Simulation summary

When ordered Mg0.5Cd0.5S (space group P-4m2, no. 115) is calculated with RPA@r2SCAN, the energy of mixing from CdS and MgS in the F-43m structure is 5.192 meV/atom.
We ran TM on Mg3CdS4 (space group P-43m) and found that its energy of mixing from CdS and MgS in the F-43m structure is -1.963 meV/atom.